First-principles data

PBE run on ordered Cs0.2Li0.8Cl [#63] finished: computed direct gap E_g^dir = 5.23 eV
r2SCAN0 run on LiBF4 [#31] finished: computed direct gap E_g^dir = 13.06 eV, mass density = 2.71 g/cm³, formation energy ΔE_cp relative to the most competing phases = 11 meV/atom [experimental value: LiBF4 (orthorhombic): density 1.967 g/cm³]
r2SCAN+U run on Ca2CrO4Cl [Pbcm] finished: computed direct gap E_g^dir = 0.59 eV
HSE06 run on AgF (silver fluoride) [#194] finished: computed direct gap E_g^dir = 2.11 eV [experimental value: AgF (Fm-3m): smallest direct gap 4.63 eV (single crystal, direct transition at zone centre)]